DFT results

* ordered Hf0.5Zr0.5O2 (Pc), H–Sr defect pair (H_i–Sr_Hf), polar orthorhombic phase, Hf and Zr in alternate (001) planes, charge 0, spin 1/2, about C1 symmetry, nucleus: Zr with 7 O at 2.02 to 2.31 Å, 2.1 Å from the atom with the most spin: PBEsol on HSE06 geometries (remark: this charge is never the stable one; the isotropic part lacks core polarization) ⁹¹Zr anisotropic hyperfine coupling constant b (A∥ = a + 2b) 0.67 MHz